Simulation summary

Al(CH2CHCH2)(C2H5)2 adsorbed on the (10-11) facet of Ni2Al3 with Al as the terminating layer
functional: optB88-vdW//rev-vdW-DF2
remark: the same calculation in rev-vdW-DF2 missed its lab check
ΔE_ads (negative for stable adsorption): -2.40 eV
formation energy E_f with respect to solid aluminum and gaseous CH4 and H2: 3.54 eV